Task: estimate the r²SCAN+U result for Sc3VO6 [R-3] (remark: the magnetic order is undecided).
Answer: largest atomic moment 1.55 μB, magnetisation 0.20 T and lead of parallel spins over the best other order 0.0 meV per magnetic atom

Q: What does r2SCAN meta-GGA give for MnCo5 [P-62m]?
A: The magnetic moment is 2.1 μB/atom.